Calculated properties

InVO4 in Pnc2, at 600 K by r2SCAN → κph ∥ a 4.1 W/(m·K), lattice thermal conductivity κl in the b direction 2.9 W/(m·K), phonon thermal conductivity parallel to c 1.9 W/(m·K)
potassium lanthanum titanium oxide (K2La2Ti3O10) in #139, holes by HSE06 + SOC → maximum S²σ/τ at 300 K 21 ×10¹⁰ W/(m K² s), maximum S²σ/τ at 600 K 37 ×10¹⁰ W/(m K² s), maximum S²σ/τ at 900 K 45 ×10¹⁰ W/(m K² s)
AgPS in #62 by r2SCAN → position of the strongest infrared absorption band 497 cm⁻¹, absolute infrared intensity of the most intense band 152 km/mol, total infrared absorption intensity 347 km/mol, maximum polar-mode LO frequency ωLO 527 cm⁻¹
β-Ga2Se3 by r2SCAN → powder d_eff 44.7 pm/V, largest nonlinear optical coefficient d with fundamental and second harmonic polarised in the same direction 78.2 pm/V, Miller's rule coefficient Δ 0.213 pm/V